Computed values

| compound | symmetry | system | method | p-orbital spin population in the atom's PAW sphere [electrons] |
|---|---|---|---|---|
| Si2N2O | Cmc21 | vacancy of Si next to interstitial H, charge -2, spin 1/2, about C1 symmetry, nucleus: N with 3 Si at 1.72 to 1.75 Å, 2.65 Å from the atom with the most spin | DFT-HSE06 | 0.057 |